B3LYP-D4/C-PCM with no outer waters predicts that aqueous [Ni(OH)4]²⁻ (distorted tetrahedral, triplet) has a shortest Ni–O(hydroxide) distance of 1.975 Å and a longest Ni–O(hydroxo) distance of 1.997 Å.